DFT results

Formula & Symmetry & System & Theory & Remark & Ionization energy [eV] \\
\hline
In$_5$NP$_3$As(010) surface & Cm & 6.1 Å thick film & GGA-PBEsol & - & 5.13 \\
bismuth oxysulfide(001) surface & Pnnm & 9.5 Å thick film & HISS & - & 5.39 \\
Bi$_2$STeI$_2$ & - & two-dimensional (2D) nanosheet & HISS & doubtful & 6.89 \\
Ag$_2$MgGeS$_4$(100) surface & I$\bar{4}$ & 11.3 Å thick film & HSE & - & 6.77 \\
GaInSe$_3$(010) surface & Cc & 6.0 Å thick film & HSE & - & 6.47 \\
PoHgSe$_2$ & C2/m & two-dimensional (2D) nanosheet, layer count 3 & HSEsol & - & 5.36 \\
SrAs(11$\bar{2}$0) surface & P$\bar{6}$m2 & 12.0 Å thick film & r²SCAN & - & 2.64 \\
HgCd$_2$O$_3$(11$\bar{2}$0) surface & R$\bar{3}$m & 6.8 Å thick film & vdW-DF2 & - & 5.17 \\
LaCN$_2$F(110) surface & P2$_1$/m & 9.4 Å thick film & rev-vdW-DF2 & - & 5.53 \\
Al$_2$InNP$_2$(100) surface & Imm2 & 3.8 Å thick film & SG4 & - & 5.71 \\
CdNaRbO$_2$ & - & (001)-cut slab, thickness t ≈ 7 Å (ordered-cell indices), Tl substitution at the outermost Rb sites & GGA-PBEsol & - & 4.46 \\
Bi$_2$SSe$_2$ & R3m & two-dimensional (2D) nanosheet, 1 monolayer & HSE06+D3 & doubtful & 6.78 \\
HfS2Cl2 & - & I substituting for Cl in a sheet, 1 in 12 & WC & - & 6.04 \\
lithium aluminum oxide(110) surface & I4$_1$/amd & 5.5 Å thick film & DFT-LDA & - & 6.25 \\
ZrSn2S6 & P-31m & sheet, 2 layers & mTASK & - & 7.30 \\
CdSnGe2O6 & C2/c & (001) surface, 5.3 Å film & GGA-PBEsol & - & 6.26 \\
Zn$_2$Cd$_2$MgS$_5$(100) surface & Imm2 & 7.9 Å thick film & HSE & - & 6.60 \\
MgBaAsH(11$\bar{2}$0) surface & P3m1 & 6.8 Å thick film & TASK & - & 3.98 \\
Fr2MoOCl5 & I4mm & (100) surface, 10.9 Å film & r²SCAN & - & 5.84 \\
BiLaO$_4$(001) surface & C2/c & 10.3 Å thick film & HSE12 & - & 6.99 \\
In$_4$P$_3$As(11$\bar{2}$0) surface & P3m1 & 6.3 Å thick film & PBEsol+D3(BJ) & - & 5.40 \\
double perovskite IrLa$_2$MgO$_6$(010) surface & - & 5.6 Å thick film & r²SCAN & - & 4.54 \\
In$_2$CuAsSe$_2$(100) surface & I$\bar{4}$m2 & 8.4 Å thick film & GGA-PBEsol & - & 4.74 \\
Zn$_2$Cd$_3$S$_5$(100) surface & C2 & 4.5 Å thick film & r²SCAN & - & 6.39 \\
In4GaNAs4 & I-4 & (100) surface, 9.1 Å film & r²SCAN & - & 5.14 \\
sodium peroxide(110) surface & Cmce & 6.4 Å thick film & r²SCAN & - & 3.40 \\
AmRbO$_2$F$_2$(11$\bar{2}$0) surface & R$\bar{3}$m & 4.2 Å thick film & HSE & - & 5.79 \\
K2NaRhF6 & Fm-3m & (110) surface, 11.8 Å film & r²SCAN & - & 5.45 \\
Sn$_3$Te$_2$S$_4$ & - & two-dimensional (2D) nanosheet & r²SCAN & - & 6.24 \\
Al$_2$MgSe$_4$ & - & indium dopant on an aluminum site ($\mathrm{In_{Al}}$) in a sheet, 1/8 substitution & DFT-LDA & - & 5.20 \\
Ca2CrNbO6 & P21/c & (010) surface, 5.5 Å film & GGA-PBEsol & not the ground state & 3.49 \\
Sr$_3$Si$_2$As$_4$(001) surface & C2/c & 9.3 Å thick film & GGA-PBEsol & - & 4.21 \\